DFT results

| Formula | Symmetry | System | Method | Remark | Result |
|---|---|---|---|---|---|
| HfZrN2 | P-6m2 | - | optB88-vdW | doubtful: it includes the strain energy of another functional's geometry | formation enthalpy -2.01 eV/atom |
| orthorhombic PtSi | Pnma | (110) surface, 9.1 Å film | r²SCAN+SOC | doubtful: it includes the strain energy of another functional's geometry | γ_surf 1.52 J/m2 |
| tetragonal SrNiGa3(100) | I4mm | 8.5 Å thick | r²SCAN+rVV10 | - | vacuum work function 3.80 eV |
| FeCoAl2 | P4/mmm | Zn substituting for Al, 1 in 16 | PBEsol | - | D(E) averaged from about 0.4 eV below to about 0.4 eV above EF 0.777 states/eV per atom; spin polarization near the Fermi level -38.76 %; net spin magnetization integrated over the cell 4.682 μ_B; largest local spin magnetic moment μ_spin 0.934 μ_B |
| monoclinic BaHfAs2 | C2/m | - | LDA | - | D(E) averaged from about 0.4 eV below to about 0.4 eV above EF 0.217 states/eV per atom |
| CoPd | - | slab model of the (0001) surface, ~8 Å thick ({111} of the parent cubic lattice), outermost Pd replaced by Ru | rMS-RPBEl | - | D(E) averaged from about 0.2 eV below to about 0.2 eV above EF 1.230 states/eV per atom; spin polarization near the Fermi level 8.81 %; largest local spin magnetic moment μ_spin 1.967 μ_B |
| Co2Cu5Al5 | P3m1 | Pt substituting for Co (next to 6 Al and 6 Co), 25% Pt | r2SCAN | doubtful: two programs disagree under PBEsol | net spin magnetization integrated over the cell 3.515 μ_B; largest local spin magnetic moment μ_spin 1.461 μ_B |
| tetragonal Mg6GaSn | P4/mmm | C_{i}⁰ defect, simulation box of 32 atoms | r²SCAN+SOC | - | D(E) averaged from about 0.4 eV below to about 0.4 eV above EF 0.343 states/eV per atom |
| CuAlSSe | Cc | (010) surface, 7.6 Å film | HSE06 | - | γ_surf 0.50 J/m2 |
| monoclinic PtPd6Au2(100) | C2/m | 16.7 Å thick | LDA | doubtful: it includes the strain energy of another functional's geometry | γ_surf 2.17 J/m2 |
| BiInTe3 | P-1 | neutral Te vacancy (next to 1 In), 30-atom cell, from the pure elements | LDA | - | defect formation enthalpy ΔHf 0.62 eV |
| rhombohedral SrThCl6(10-10) | R-3 | 9.8 Å thick | PBEsol | - | IP 6.72 eV |
| Sn4GeS4Se6 | P3m1 | Si substituting for Sn (site 2 of 4), 1 in 12 | rVV10 | - | substitutional energy 0.21 eV |
| Sr2CdTeO6 | C2/m | (010) surface, 11.5 Å film | mBEEF | - | electron affinity (EA) 4.61 eV |
| orthorhombic CrGa2Sb2 | Ibam | - | optB86b-vdW | - | total magnetic moment per atom 0.39 μ_B/atom |
| tetragonal CoCu3Al5 | I-4m2 | - | r2SCAN | doubtful | bulk modulus K 105 GPa |
| orthorhombic PdAu3 | Pmm2 | V_{Au}⁰ defect (site 1 of 3), simulation box of 32 atoms | r2SCAN | - | mean outward displacement of first-shell atoms from the defect site -0.053 angstrom; maximum displacement of a host atom from its unrelaxed position 0.095 angstrom |
| tetragonal Ti2Ag | I4/mmm | Al_{Ti} defect, sublattice concentration 1/18 | r2SCAN | - | D(E) averaged from about 0.4 eV below to about 0.4 eV above EF 0.672 states/eV per atom |
| orthorhombic Ag3NbSe2Te2 | Cmm2 | Cd_{Ag} defect (site 2 of 2), sublattice concentration 1/12 | r2SCAN | - | calculated widest gap in the density of states around EF 0.719 eV; calculated energy of the lowest unoccupied state relative to the highest occupied state 0.276 eV |
| monoclinic In6GaSn2 | C2/m | Ga_{In}⁰ defect (next to 9 In and 2 Sn), 27-site supercell, all Δμ = 0 relative to the elemental phases | r2SCAN | - | defect formation enthalpy ΔHf 0.29 eV |
| BaCu2Sb2Se6 | P-1 | As substituting for Se (next to 1 Cu and 2 Sb), 1 in 18 | PBEsol | - | substitutional energy 1.25 eV |
| Ba4CaTe5 | - | (11-20) film, about 10 Å thick ({110} on the underlying cubic axes), with Sr for the outermost Ba | r2SCAN | - | IP 4.50 eV |
| monoclinic Ba2Sn3O8(110) | C2/m | 5.7 Å thick | PBEsol | - | calculated band gap Eg 2.02 eV |
| tetragonal Co5Pd | P4/mmm | - | SevenNet-l3i5 (machine-learned potential) | - | formation enthalpy -0.01 eV/atom |
| rhombohedral GeTiSe3 | R-3 | atomically thin sheet, 2-layer | rVV10 | - | largest local spin magnetic moment μ_spin 0.000 μ_B |
| tetragonal Sr2Cu4GeAs3 | P-4m2 | V_{Cu}⁰ defect (site 3 of 3), simulation box of 30 atoms | PBEsol | - | D(E) averaged from about 0.4 eV below to about 0.4 eV above EF 0.334 states/eV per atom |
| CdHg6SeTe2S4 | Cm | - | r²SCAN-L | doubtful: it includes the strain energy of another functional's geometry | formation enthalpy -0.21 eV/atom |
| monoclinic ZrSn2SSe5 | Cm | - | r²SCAN+rVV10 | doubtful: it includes the strain energy of another functional's geometry | formation enthalpy -0.81 eV/atom |
| VPd2 | - | slab model of the (100) surface, thickness ~12 Å, Ni replacing the outermost Pd atoms | r2SCAN | - | D(E) averaged from about 0.2 eV below to about 0.2 eV above EF 0.939 states/eV per atom |
| cubic MgScCuZn | F-43m | - | v2-sregTM | - | D(E) averaged from about 0.2 eV below to about 0.2 eV above EF 0.526 states/eV per atom; Fermi velocity averaged over the Fermi surface 5.311 10⁵ m/s |
| orthorhombic Sc3ZnN | Cmcm | - | r2SCAN | - | average volume per atom 17.0 Å³/atom |
| orthorhombic SrSn2Te3(110) | Pmc21 | 8.0 Å thick | r²SCAN+rVV10 | doubtful: it includes the strain energy of another functional's geometry | γ_surf 0.43 J/m2 |